First-principles data

| crystal | space group | case | method | remark | result |
|---|---|---|---|---|---|
| amorphous InGaZnO4 capped with amorphous Al2O3 | - | added Cl atom (bonded to 3 Al at 2.26 to 2.44 Å; 5.2 Å into the amorphous Al2O3 from the interface) at an O vacancy with added Cl (charge +1; 5.2 Å into the amorphous Al2O3 from the interface) in a stack | r2SCAN ΔSCF on HSE06 geometries | atoms' shifts narrowly missed their lab check; one small model of the interface | XPS binding energy of Cl 2p3/2 from the valence-band edge of amorphous InGaZnO4, with single-line calibration to experiment 198.56 eV |
| a-Al2O3 with a surface OH coverage of 7.2 per nm² | - | HCOOH adsorbed, slab cell with a surface area of 1.11 nm² | transition-state theory on optB88-vdW//r2SCAN+rVV10 | not checked against measurements; includes a surface proton's move; one patch of a glass that a learned potential made; the slab has a lower form | Arrhenius desorption activation energy of the intact molecule at 250 °C 1.18 eV; log10[k_des,mol (s⁻¹)] at 150 °C 3.5; log10[k_des,mol (s⁻¹)] at 250 °C 6.2; log10[k_des,mol (s⁻¹)] at 350 °C 8.0; log10[k_des,mol (s⁻¹)] at 450 °C 9.3 |
| TaTiN2 | I4_1/amd | ruthenium dopant on a tantalum site (Ru_Ta), atomically ordered alloy | RPBE on r2SCAN geometries | not checked against measurements | E_sol(Ru), μ_Ru = E_bulk(Ru), μ_Ta = E_bulk(Ta) 2.94 eV |
| one W atom adsorbed on 6% biaxially tensile-strained free-standing pristine graphene | - | - | HSE06+rVV10 on r2SCAN+rVV10 geometries | the same calculation in r2SCAN+rVV10 missed its lab check | E_ads at the most favorable site, referenced to the isolated atom, positive for binding 1.27 eV; ΔETS for atom permeation, referenced to the gas-phase atom 0.43 eV |
| hydroxylated α-cristobalite SiO2(101) (single silanols, 4.9 OH/nm²) | - | band of the symmetric In-C stretch of CH3 bonded to In (one mode per cell) at the reacting site after the step O-H* + InMe3 → O-InMe2* + CH4, A_cell = 1.6 nm² | PBEsol | the product may have lower forms | bond length averaged over the stretching bonds 2.128 Å |
| a-In-Zn-O (cation ratio In:Zn = 1:3) | - | Zn atom (bonded to 3 O; 3.93 Å from the defect) at interstitial H (charge +1; as a hydroxyl; nearest metals Zn at 2.5 Å, Zn at 2.5 Å, Zn at 2.6 Å, Zn at 2.6 Å and Zn at 2.6 Å) | r²SCAN | such values missed their lab check; a learned potential made the glass; includes a lasting rearrangement of the glass | ⁶⁷Zn quadrupole coupling constant (C_Q) 47.4 MHz; quadrupolar asymmetry parameter ηQ 0.51 |
| bare Ir(111) | - | C atom (bonded to 3 H and O) of intact adsorbed MeOH, coverage 0.98 per nm² | r2SCAN ΔSCF on r2SCAN+rVV10 geometries | not checked against measurements | core-level C 1s binding-energy shift (relative to C bonded to 3 H and O in gaseous MeOH, after adding the adsorbate-free surface's work function) -0.94 eV; initial-state part of the C 1s shift (relative to C bonded to 3 H and O in gaseous MeOH, after adding the adsorbate-free surface's work function) 1.65 eV; final-state (screening) part of the C 1s shift (relative to C bonded to 3 H and O in gaseous MeOH, after adding the adsorbate-free surface's work function) -2.59 eV |
| an O vacancy near the interface of amorphous Al2O3 on amorphous SiO2 | - | 3.1 Å into the amorphous SiO2 from interface 1, at a site bonded to 2 Si | TASK | one site in one model; includes a wider rearrangement of the stack; the same calculation in HSE06 missed its lab check | ε(+2/0) − E_VBM, a-Al2O3 1.29 eV |
| loss of one Br atom from adsorbed SiBr3CH3 to the surface, forming SiBr2CH3* and Br*, on Si-terminated TaSi2(10-12) | - | - | optB88-vdW//rev-vdW-DF2 | the same calculation in rev-vdW-DF2 missed its lab check | reaction barrier measured from the adsorbed reactant 0.48 eV; transition-state energy relative to the gas-phase reactant -0.15 eV |
| bare AlN(10-10) | - | reaction N2H4(g) → N2H3* + H* (dissociative adsorption; N2H3 goes to the Al atom and H to the N atom) at two bonded surface atoms (bare Al and bare N), lateral cell area of 1.23 nm² | transition-state theory on HSE06-D3(BJ)//r2SCAN+rVV10 | r2SCAN+rVV10 missed its lab check on barriers | base-10 logarithm of the rate constant (s⁻¹) at 1100 °C, with the adsorbed state as the initial state 11.6; base-10 logarithm of the rate constant (s⁻¹) at 1350 °C, with the adsorbed state as the initial state 11.9; base-10 logarithm of the rate constant (s⁻¹) at 1600 °C, with the adsorbed state as the initial state 12.1 |
| gaseous MgI | - | name: magnesium monoiodide | ωB97M-V//ωB97X-D3(BJ) | - | energy of the optimised cation relative to the vertically ionised molecule -0.04 eV; ΔE_relax (anion, neutral geometry → anion geometry) -0.24 eV |
| RuTiSi | Pnma | at the r2SCAN equilibrium geometry, lattice constants ordered b < a < c | r²SCAN | - | ballistic-limit conductance per cross-sectional area, current crossing the (111) plane 0.127 ×10¹⁵ S/m² |
| Ge | - | oxygen at a substitutional site (O_Ge), spin-polarized, total moment 1 μB at charge state -1 and 0 μB at charge state -2 | HSE06 | it has rearranged away from the named sites; such values missed their lab check | Franck–Condon shift dFC in charge state -1, from the geometry of charge state -2 0.14 eV; SHR in charge state -1, from the geometry of charge state -2 11; ħΩ (charge -1, -1/-2 configuration coordinate) 12 meV; Franck–Condon shift dFC in charge state -2, from the geometry of charge state -1 0.13 eV; SHR in charge state -2, from the geometry of charge state -1 11; ħΩ (charge -2, -1/-2 configuration coordinate) 12 meV |
| SnOCl⁺(g) dissociating from its rearranged geometry to SnO(g) and Cl⁺(g) | - | - | ωB97M-V//ωB97X-D3(BJ) | not checked against measurements; unsure, as CCSD(T) disagrees | fragmentation energy at 0 K 6.34 eV |
| In-doped wurtzite AlN with In on 33.3% of cation sites | - | (0001) film, εxx = εyy = +1%, single SQS cell (Al32In16N48) | r2SCAN+rVV10 | - | density 4.842 g cm⁻³; effective polar phonon frequency perpendicular to c 572 cm^-1; effective polar phonon frequency parallel to c 535 cm^-1 |
| cyclo[CH(SiCl2)CHCHCHCH]* to cyclo[CH(SiCl)CHCHCHCH]* + Cl* over Ni-terminated δ-Ni2Si(100) (axes b < a < c) | - | - | r2SCAN+rVV10//rev-vdW-DF2 | not checked against measurements | reaction energy E_rxn, non-interacting separate adsorbates -0.13 eV |
| amorphous InGaZnO4 of low density (4.75 g/cm³) | - | O atom (bonded to 1 Ga and 2 Zn; 2.99 Å from the defect) at interstitial H (charge -1; as H on metal; nearest metals Zn at 1.7 Å, In at 2.1 Å, Zn at 2.9 Å, In at 2.9 Å and Ga at 3.3 Å) | HSE06 on r2SCAN geometries | such values missed their lab check; a learned potential made the glass; usually not the lowest form at this charge | C_Q (e²qQ/h) of ¹⁷O 5.30 MHz |
| bare GaAs(110) | - | C atom (bonded to H and 2 C; one of 3 alike) of intact adsorbed pyridine, coverage 0.74 per nm² | r2SCAN ΔSCF on r2SCAN+rVV10 geometries | not checked against measurements | initial-state part of the C 1s shift (relative to C bonded to H and 2 C in gaseous pyridine, 1.39 and 1.39 Å from its heavy neighbours) 1.48 eV |
| polar orthorhombic (Pca21) HfO2 with La on 3.12% of the cation sites and F on 1.56% of the anion sites | - | stress-free, one quasi-random Hf31LaO63F cell | r²SCAN | not checked against measurements | ⟨ε∞⟩ 4.67 |
| Cu3AsS4 | P-43m | r²SCAN geometry | r2SCAN + Boltzmann transport with a constant mean free path | not checked against measurements | three-axis-averaged transverse orbital Δρ/ρ(0) at Bℓ = 100 T nm (ℓ the mean free path) 1.6 %; three-axis-averaged transverse orbital Δρ/ρ(0) at Bℓ = 1000 T nm (ℓ the mean free path) 55 %; longitudinal Lorentz-force magnetoresistance Δρ/ρ0 (three-axis mean, B × mean free path = 100 T nm) 1.5 %; longitudinal Lorentz-force magnetoresistance Δρ/ρ0 (three-axis mean, B × mean free path = 1000 T nm) 28 % |
| amorphous SiO2 capped with amorphous ZrO2 | - | model's 2 Zr atoms bonded to eight O in the amorphous ZrO2 in a stack | PBEsol on HSE06 geometries | atoms' shifts narrowly missed their lab check; one small model of the interface | average Zr 3d binding-energy shift in the initial-state approximation, referenced to the mean of the zirconium atoms inside the amorphous ZrO2 0.42 eV; minimum initial-state Zr 3d core-level shift relative to the mean line inside the amorphous ZrO2 0.30 eV; highest initial-state contribution to the zirconium 3d binding-energy shift relative to the mean line inside the a-ZrO2 0.53 eV |
| wurtzite ZnO with Mg on 66.7% of the cation sites | - | (0001) film at +2% biaxial strain, one quasi-random Mg32Zn16O48 cell, single domain | r2SCAN+rVV10 | not checked against measurements | elastic stiffness coefficient c11 (Voigt notation) 199 GPa; elastic stiffness coefficient c12 (Voigt notation) 111 GPa; elastic stiffness coefficient c13 (Voigt notation) 108 GPa; elastic stiffness coefficient c33 (Voigt notation) 95 GPa; elastic stiffness coefficient c44 (Voigt notation) 61 GPa |
| amorphous In-Ga-Zn oxide (In:Ga:Zn = 2:1:2) | - | H atom (of a hydroxyl; nearest O at 1.008 and 1.57 Å; its O has Ga at 1.90 Å (which has 4 O), Zn at 2.06 Å (4 O), Zn at 2.24 Å (5 O)) at interstitial H (charge -1; as a hydroxyl; nearest metals Zn at 2.3 Å, Ga at 2.5 Å, Ga at 2.5 Å, Zn at 2.6 Å and Zn at 2.8 Å) | HSE06 on r2SCAN geometries | such values missed their lab check, which had only other elements; a learned potential made the glass; metals trap two of the electrons, and in HSE06 such forms are almost never as stable as charge +1 | electric quadrupole coupling constant C_Q of the ²H nucleus 0.174 MHz; quadrupolar asymmetry parameter ηQ 0.10 |
| monoclinic P21/c Hf0.5Zr0.5O2 co-doped with Ca (6.25%) and W (6.25%) on the cation sublattice | - | fully relaxed, single Hf14Zr14Ca2W2O64 SQS | HSE06 on r2SCAN+rVV10 geometries | not checked against measurements | E − E_Pca2_1 -52.4 meV per formula unit |
| gas-phase oxidative-addition reaction [Ir(acac)(CO)2] + SiH2Cl2 → [Ir(SiH2Cl)(acac)Cl(CO)2] | - | acac: acetylacetonate | transition-state theory with Eckart tunneling on ωB97M-V//ωB97X-D3(BJ) | this method missed its lab check on rates; part of the path wasn't followed, so the barrier may be higher; may be far slower at low pressure | log10 k_HPL at 100 °C (k in cm³/molecule/s) -26.8; log10 k_HPL at 200 °C (k in cm³/molecule/s) -24.4; log10 k_HPL at 300 °C (k in cm³/molecule/s) -22.7; log10 k_HPL at 400 °C (k in cm³/molecule/s) -21.6 |
| dissociative ionization of gas-phase HfCl2(OH) by electron impact to give HfCl(OH)⁺ + Cl + 2e⁻ | - | - | r2SCAN-D4//ωB97X-D3(BJ) | not checked against measurements | thermochemical threshold Eth(0 K) 12.28 eV |
| interstitial Rh in amorphous Ti38B25N37 | - | inserted into the largest voids, then relaxed, average over sites | PBEsol on r2SCAN geometries | the same calculation in r2SCAN missed its lab check; a learned potential made the glass; some hops end in hardly any well; single hops understate the barrier to diffusion | lowest single-hop migration barrier 1.02 eV; E_sol at the saddle point of the easiest hop, referenced to bulk Rh 0.90 eV |
| Y-doped wurtzite Al0.83Sc0.17N with Y on 8.33% of cation sites | - | fully relaxed, one Al36Sc8Y4N48 SQS, lowest unconstrained polarization switching pathway found for 48 f.u. | r²SCAN | not checked against measurements | polarization switching barrier 59.5 meV per formula unit |
| GaEt3 adsorbed on bare TiN(100) | - | undissociated, 0.86 molecules/nm² | r2SCAN+rVV10 | - | net charge of the adsorbed species by Bader partitioning -0.18 e; change in surface work function due to the adsorbate 0.12 eV |
| 6-atom Sb nucleus on a Ru(0001) substrate | - | putative global minimum, unreacted with the surface | r2SCAN+rVV10 | this method missed its lab check; a larger cell may hold a lower, longer shape | energy gain per atom on clustering of isolated adatoms (positive if clustering is favourable) -0.04 eV; energy released per atom on forming the adsorbed cluster from free gas-phase atoms (positive if exothermic) 4.67 eV; binding energy relative to separate adsorbed clusters of 4 and 2 atoms (positive if bound) -0.34 eV; binding energy relative to separate adsorbed clusters of 3 and 3 atoms (positive if bound) -0.48 eV |
| gas-phase reaction InEt → In + Et | - | - | a collision-limit estimate on ωB97M(2)//PBE0-D3(BJ) | not checked against measurements; spin-orbit coupling is treated only roughly | log10 of the upper limit to the high-pressure-limit rate constant (s⁻¹) at 200 °C -4.8; log10 of the upper limit to the high-pressure-limit rate constant (s⁻¹) at 300 °C -1.2; log10 of the upper limit to the high-pressure-limit rate constant (s⁻¹) at 400 °C 1.4 |
| gas-phase silylation Ru(Me-amd)2(CO)2 + Si2H6 → Ru(Me-amd)(SiH3)(CO)2 + SiH3N(C(CH3)(NCH3))(CH3) | - | Me-amd: N,N'-dimethylacetamidinate | transition-state theory with Eckart tunneling on PW6B95-D3(BJ)//ωB97X-D3(BJ) | not checked against measurements | log10 k_HPL at 100 °C (k in cm³/molecule/s) -30.2; log10 k_HPL at 200 °C (k in cm³/molecule/s) -27.2; log10 k_HPL at 300 °C (k in cm³/molecule/s) -25.2; log10 k_HPL at 400 °C (k in cm³/molecule/s) -23.8 |